Calculated properties

clean (0001) surface of ruthenium, HfCl4 adsorbed on a full inhibitor layer of CF3C2H4SH (bound by CF3C2H4SH → C3H4SF3* + ½ H2; 5.7 per nm²), less one molecule per cell,, 1.57 nm² supercell
functional: r2SCAN+rVV10
remark: the reference layer relaxed to a lower form
shortest Hf–F distance between the molecule and an inhibitor (Hf in the molecule, F in the inhibitor): 2.88 Å
z(Hf, precursor) − z(top heavy atom, undisturbed layer): 2.0 Å
net Bader charge on the adsorbed molecule: 0.04 e